## cubic AlAs (space group F$\bar{4}$3m), H interstitial at the Al-core 30° Shockley partial dislocation, Burgers vector 1/6⟨112⟩, line along ⟨110⟩, glide plane (111), core structure: glide set, with its core atoms paired along the line, one defect per 16.1 Å of line
dielectric-dependent r2SCAN hybrid on r2SCAN geometries results
remark: the same calculation in r2SCAN missed its lab check in Si; includes the potential of a charged line, which depends on the cell
binding energy to the dislocation (positive = attractive) for a mid-gap Fermi level, charge state +1 at the core and -1 in the bulk: 2.24 eV

## CH$_2$CHCH$_2$* → CH$_2$CHCH* + H* on θ-CuAl$_2$(101) (Al/Cu-terminated)
rev-vdW-DF2 results
remark: this method missed its lab check; the surface itself rearranges
E$_a$ from the adsorbed reactant: 1.25 eV

## Ni(NO)* dissociation to Ni* + NO* over Al-terminated NiAl(100)
RPBE//rev-vdW-DF2 results
E$_a$ from the adsorbed reactant: 1.05 eV

## NH$_3$* + O* → NH$_2$* + OH* on the Si-terminated HfSi(210) surface (b < c < a)
rev-vdW-DF2 results
breaking N-H bond distance at the TS: 1.44 Å
length of the forming H-O bond in the transition state: 1.16 Å
ν$_{imag}$ of the transition state (magnitude, slab frozen): 897 cm-1
transition-state net Bader charge of the adsorbate: -1.25 e
ΔE$_{ZPE}$‡ for the forward reaction: -0.16 eV

## the reaction BH2* → BH* + H* on Pt(111)
optB88-vdW//rev-vdW-DF2 results
remark: not checked against measurements
energy of reaction with all species adsorbed separately: -0.78 eV

## ZnTe, substitutional B on the Zn site, charge +1, no free-carrier scattering, 1e20 defects/cm³
HSE06 (partly with r2SCAN force constants) + T-matrix and Boltzmann transport results
remark: the same calculation in r2SCAN missed its lab check on dopants that give free carriers; the defect's scattering is probably a little low
avg. phonon-defect scattering rate (ΔIFC only, f = 0.5 THz): 0.047 ns⁻¹
avg. phonon-defect scattering rate (ΔIFC only, f = 1 THz): 1.7 ns⁻¹
avg. phonon-defect scattering rate (ΔIFC only, f = 1.5 THz): 21 ns⁻¹
avg. phonon-defect scattering rate (ΔIFC only, f = 2 THz): 58 ns⁻¹

## alpha-GeSe (space group Pnma), Ag on Ge's site
DD-RSH-CAM results
nearest-neighbour Ag–Se distance, charge state 0: 2.75 Å
distance of the Ag atom from the lattice site, charge 0: 0.67 Å
nearest-neighbour Ag–Se distance, charge state -1: 2.76 Å
distance of the Ag atom from the lattice site, charge -1: 0.66 Å

## GaAs, substitutional Zr on the Ga site, charge 0, spin 1/2, about D2 symmetry, nucleus: Ga with 4 As at 2.44 to 2.46 Å, 4.05 Å from the atom with the most spin, mean of 4 alike
hybrid DFT (HSE06) results
remark: the isotropic part lacks core polarization
⁶⁹Ga isotropic hyperfine coupling: 109 MHz
Ga-69 dipolar hyperfine constant A$_{dip}$ (A∥ = A$_{iso}$ + 2A_dip): 2.39 MHz

## solid Hg2(S2CNEt2)4, molecular crystal, space group P21/c, 2 formula units per primitive cell
rev-vdW-DF2 results
ρ$_{calc}$: 2.075 g/cm³
unique-axis lattice constant: 10.902 Å

## *(CH3)2NNH2 → *CH3N(CH2)NH2 + *H on CO*-precovered Mo(110), 10.7 CO* nm⁻², A = 1.12 nm²
rev-vdW-DF2 results
remark: this method missed its lab check on clean surfaces' barriers; the barrier may be too high, as the path starts above the reactants' lowest state; any barrier to entering the layer is left out; further bonds break past the saddle
saddle-point energy with respect to the gaseous reactant: -0.01 eV

## amorphous InGaZnO_x (In/Ga/Zn molar ratio 3/1/1), O atom (bonded to 3 In at 2.05 to 2.09 Å), defect-free, quenched sample 6
r2SCAN with semicore states results
remark: such values missed their lab check; a learned potential made the glass
NQCC C_Q for ¹⁷O: 3.76 MHz

## a regular Si-O bond near the interface of SiO2 on relaxed Si0.25Ge0.75(001), 0.4 Å into the Si0.25Ge0.75 from interface 1, total charge 0, reaction: Si-O + H2 → Si-H + H-O
DFT (r2SCAN) results
remark: one path at one site in one model; the products have a lower arrangement; not checked against measurements
final-state energy on the reaction path, measured from the unreacted neutral site and isolated H$_2$: 1.47 eV

## the reaction CCCHCHCO* → CCHCHCC* + O* on Ir(100)
harmonic transition-state theory on r2SCAN+rVV10//rev-vdW-DF2 results
remark: the same calculation in rev-vdW-DF2 missed its lab check on barriers
log10 of the forward rate constant in s⁻¹ at 200 °C: 4.6
log10 of the forward rate constant in s⁻¹ at 300 °C: 5.9
log10 of the forward rate constant in s⁻¹ at 400 °C: 6.9
lg(k$_{rev}$/s⁻¹) at 300 °C, site-normalised, unit coverages: 7.0

## amorphous InGaZnO_x (In/Ga/Zn molar ratio 5/1/3), Zn atom (bonded to 5 O; to 4 O without the defect; 2.39 Å from the defect) at interstitial H (charge -1; as a hydroxyl; nearest metals Zn at 2.3 Å, Zn at 2.4 Å, In at 2.5 Å, Zn at 2.7 Å and Ga at 2.8 Å)
DFT (r2SCAN) results
remark: not checked against measurements; a learned potential made the glass; the structure isn't a minimum in HSE06; it may ionize in a larger cell; metals trap two of the electrons, and in HSE06 such forms are almost never as stable as charge +1; includes a lasting rearrangement of the glass; without the cell's charged background, about 0.2 eV higher per unit of positive charge; with the core hole its sign may differ
initial-state Zn 1s core-level binding energy shift relative to the Zn average in the defect-free film: -0.05 eV
initial-state contribution to the Zn 1s binding energy shift, referenced to the same atom with no defect present: -0.22 eV

## Ge dangling bond (backed by two Ge and one O) with added O near the interface of GeO2 on Ge(001), 0.8 Å into the Ge from interface 1
HISS results
remark: one site in one model; the site was built around H, so may be tight; a lower structure may be missing; the passivant also bonds to other atoms; includes a wider rearrangement of the stack; not checked against measurements
binding energy E$_b$ referenced to an isolated O atom, positive for a bound state, with the defect charge unchanged at +1: 5.05 eV
binding energy E$_b$ referenced to an isolated O atom, positive for a bound state, with the defect charge unchanged at 0: 4.74 eV
binding energy E$_b$ with respect to a free O atom (E$_F$ at the Ge VBM, E$_b$ > 0 if bound): 5.05 eV

## free-standing wurtzite (P6_3mc) AlN(10$\bar{1}$0) slab with 6 cation layers, 3×2 cell, bare, doped with 1 In for Al per 92 Å² cell, dopants in the middle layers
PBEsol on r2SCAN+rVV10 geometries results
remark: not checked against measurements
solution energy (taking up wurtzite InN and giving off wurtzite AlN): 0.588 eV per In
absolute difference in vacuum-level step between the doped and undoped films: 0.04 eV

## monoclinic HfO$_2$, Nb-Zr pair (Nb$_{\mathrm{Hf}}$–Zr$_{\mathrm{Hf}}$), charge -1, spin 1, about C1 symmetry, nucleus: O with 3 Hf at 2.12 to 2.20 Å and 1 Nb at 2.25 Å, 2.25 Å from the atom with the most spin
hybrid DFT (HSE06) results
principal component of A(¹⁷O) with the smallest absolute value: 0.23 MHz
principal component of A(¹⁷O) with the second-largest magnitude: 1.04 MHz
oxygen-17 hyperfine interaction tensor eigenvalue farthest from zero: 3.74 MHz
core-polarization contribution to the ¹⁷O isotropic hyperfine coupling constant: 0.64 MHz

## Ga-Zn-O in the amorphous phase (Ga:Zn at. ratio 5:1), O atom (bonded to 3 Ga at 1.86 to 1.90 Å) (the highest in coupling of 3 such), defect-free, quenched sample 7
r2SCAN with semicore states results
remark: such values missed their lab check; a learned potential made the glass
NQCC C_Q for ¹⁷O: 6.28 MHz

## adsorbate-free InP(110), reaction Ga(C2H5)3(g) → Ga(C2H5)2* + C2H5* (dissociative adsorption; Ga(C2H5)2 goes to the P atom and C2H5 to the In atom) at two top atoms that face each other across a trough (bare In and bare P), 1.47 nm² cell
r2SCAN+rVV10 results
R(Ga-P) in the transition-state geometry, new bond: 2.45 Å
R(C-In) in the transition-state geometry, new bond: 2.40 Å
TS bond length of the Ga–C bond that is cleaved: 2.22 Å
lower bound on the imaginary frequency of the transition state: 239 cm-1

## the gas-phase oxidative addition WCp2 + HBr → WHCp2Br
ωB97X-D3(BJ) results
W Hirshfeld charge (first reactant): 0.20 e
r(Br-H) for the reacting bond of reactant 2: 1.42 Å
second-reactant Mayer bond order for the Br–H bond that undergoes reaction: 0.99
Hirshfeld (stockholder) charge of bromine in the second reactant: -0.10 e

## 4H-SiC (space group P63mc), vacancy of Si next to interstitial H, on the hexagonal site of Si, net spin 2 μB at charge -1 and 1 μB at charge -2, in a metastable form at charge -2
hybrid DFT (HSE06) results
remark: the spin is unsure
double acceptor level (1-/2-) above E$_v$: 2.29 eV
double acceptor level (1-/2-) below E$_c$: 0.85 eV

## an In vacancy near the interface of HfO2 on In-terminated InAs(001), 3.5 Å into the InAs from interface 2, the lower cation-terminated (001) face of InAs against HfO2, at a site bonded to 4 As
hybrid DFT (HSE06) results
remark: one site in one model; a nearby site is lower; a lower state of another sort isn't counted; not converged with the cell's size; this method missed its lab check
effective Hubbard correlation energy U of the defect at charge -2: -0.46 eV

## Rh(100) slab, initially bare, with F surface coverage of 10.5 atoms per square nanometre, reaction F(g) → F(surface), 1.15 nm² cell
rev-vdW-DF2//r2SCAN+rVV10 results
remark: r2SCAN+rVV10 missed its lab check
integral reaction energy at this coverage, averaged from zero coverage: -3.82 eV

## beta-Ga$_2$O$_3$ (space group C2/m), C-S pair (C$_{\mathrm{O}}$–S$_{\mathrm{O}}$), charge 0, on the O site with 3 Ga at 1.84 to 1.94 Å, atom: S with 1 C at 1.78 Å and 3 Ga at 2.23 to 2.29 Å, part of the defect
HSE06 ΔSCF on r2SCAN geometries results
remark: such values missed their lab check, which had only other elements
ΔE$_B$(S 2p) relative to S_O (q = 0): 1.90 eV